Computed values

diffusion of the pair of substitutional Si and a vacancy on Cu sites along the (211) twin boundary in θ-CuAl2 by r²SCAN (remark: not checked against measurements) -> E_segr vs the same defect in bulk CuAl2 (<0 = bound) -0.53 eV
diffusion of the interstitial O along the coincidence interface of Al-terminated θ-CuAl2(001) with O-terminated α-quartz SiO2(0001), coincidence-site match of 3:5 surface cells, θ = 15°, SiO2 strain 3.5%, -0.4% by r²SCAN (remark: this method missed its lab check; an idealized interface) -> E_segr vs the same defect in bulk CuAl2 (<0 = bound) -1.08 eV